Calculated properties

Compound	Space group	Case	Functional	Remark	Average distance from the impurity site to the 13 nearest atoms [Å]
rhombohedral Fe3IrSi4	R3, #146	substitutional Al impurity at the Si site (next to 6 Fe, 1 Ir and 6 Si), 1 in 16	r2SCAN	doubtful: the cells may differ in a second way, such as a distortion that only some of them made, so their differences needn't come from the stated change	2.632